Calculated properties

## 4H-SiC, O–Ti complex (O_C–Ti_Si), 4H polytype, charge -1, spin 1/2, on the hexagonal site of C and the quasi-cubic site of Si, about Cs symmetry, nucleus: Si with 4 C at 1.84 to 1.89 Å, 3.32 Å from the atom with the most spin, mean of 2 alike
HSE06 results
remark: the isotropic part lacks core polarization
isotropic part of the ²⁹Si hyperfine tensor: -17.2 MHz
²⁹Si anisotropic hyperfine parameter b (with A∥ = a + 2b): -1.35 MHz